Computed values

Compound	Space group	Case	Theory	Remark	Substitution energy [eV]
In3Ga2N5	I-4m2	Sc substituting for In (site 2 of 2), 1 in 15	DFT-PBEsol	-	-3.38
Ta2Pt9In	#123	Zr-on-Ta substitution (ZrTa), 1 out of 4	DFT-r2SCAN	-	-1.99
Ti2C	Fd-3m	La substituting for Ti, 1 in 32	MACE-MPA-0 (machine-learned potential)	-	2.52
La3Ru2Zn9	#12	Y-on-La substitution (YLa) (17-fold site), 1 out of 6	r2SCAN+D3(BJ)	-	-0.18
Ta3WIr4	Pmmm	Pd substituting for Ir (next to 4 Ir, 6 Ta and 2 W), 1 in 16	MACE-MPA-0 (machine-learned potential)	-	0.52
bandylite (H4CuBO4Cl)	-	Al-on-B substitution (AlB), 1 out of 4	WC	doubtful: it includes the strain energy of another functional's geometry	-0.75
BaPbSn2O6	Pmm2	Sr substituting for Ba, 1 in 4	DFT-HSE06	doubtful: it includes the strain energy of another functional's geometry	0.05
austenite (Fe)	-	Ge at a substitutional site (GeFe), 1 out of 27	DFT-HSE06	doubtful: it includes the strain energy of another functional's geometry	-0.31
corundum-type Ti2O3	#167	Re-on-Ti substitution (ReTi), 1 out of 16	DFT-PBEsol	-	4.92
Ga3AlSb4	#115	In-on-Ga substitution (InGa) (site 1 of 2), 1 out of 12	DFT-PBEsol	-	0.20
MoNi5	#216	Re-on-Mo substitution (ReMo), 1 out of 4	DFT (LDA)	doubtful: it includes the strain energy of another functional's geometry	0.81
NbPd9Ag2	#123	Pt-on-Pd substitution (PtPd) (site 1 of 4), 1 out of 18	DFT-PBEsol	-	-0.32
AgCu2GaS4	I-42m	Cl substituting for S, 1 in 16	SOGGA11	doubtful: it includes the strain energy of another functional's geometry	-0.37
Bi3AsS3	#11	Ge-on-As substitution (GeAs), 1 out of 4	SevenNet-0 (machine-learned potential)	-	0.60
MgGaAlSe2Te2	#1	Bi-on-Se substitution (BiSe) (site 1 of 2), 1 out of 10	DFT-PBEsol	-	2.42
TiSiC2	#186	Ga-on-Si substitution (GaSi), 1 out of 8	PET-MAD-S 1.6 (machine-learned potential)	-	1.67
orthorhombic LaGaO3	-	Y-on-La substitution (YLa), 1 out of 8	r2SCAN+D3(BJ)-ATM	doubtful: it includes the strain energy of another functional's geometry	0.17
Sc4PAsSb2	#10	Se-on-As substitution (SeAs), 1 out of 4	r2SCAN+SOC	doubtful: it includes the strain energy of another functional's geometry	-0.80
Sc2BiSe	#166	Ta-on-Sc substitution (TaSc), 1 out of 14	vdW-DF2	doubtful: it includes the strain energy of another functional's geometry	3.32
Ti3TaC2	#194	P-on-C substitution (PC), 1 out of 16	DFT-r2SCAN	-	1.37
Ba4SiCl4	#12	Cs-on-Ba substitution (CsBa) (next to 4 Cl and 2 Si), 1 out of 12	mBEEF	doubtful: it includes the strain energy of another functional's geometry	1.33
Zr4N3	#2	Ti-on-Zr substitution (TiZr) (5-fold site), 1 out of 16	PET-OMAD-S (machine-learned potential)	-	0.37
Nb7Mo	#139	Re-on-Mo substitution (ReMo), 1 out of 4	DFT-PBEsol	-	-0.58
CaZnSi	P63/mmc	Cu substituting for Zn, 1 in 8	DFT-HSE06	-	0.14